At the DD-PBE0 on HSE06 geometries level, a nearest-neighbor Si$_{C}$–O$_{i}$ pair in 4H-carborundum (4H polytype, charge +1, spin 1/2, on the quasi-cubic site of C, about C1 symmetry, nucleus: C with 4 Si at 1.86 to 1.90 Å, 3.08 Å from the atom with the most spin, mean of 2 alike) (remark: this charge is never the stable one) shows an isotropic ¹³C hyperfine coupling a of 12.3 MHz, an axial ¹³C hyperfine coupling b (A∥ = a + 2b) of 2.85 MHz and a net spin on the atom (in its Voronoi cell) of 0.028 electrons. At the DD-PBE0 on HSE06 geometries level, the Au$_{C}$ defect in cubic diamond (carbon) (charge -2, spin 1/2, about Cs symmetry, nucleus: C with 3 C at 1.47 to 1.50 Å and 1 Au at 1.91 Å, 3.07 Å from the atom with the most spin, mean of 2 alike) shows an isotropic ¹³C hyperfine coupling a of 3.31 MHz, an axial ¹³C hyperfine coupling b (A∥ = a + 2b) of 7.00 MHz and a net spin on the atom (in its Voronoi cell) of 0.054 electrons.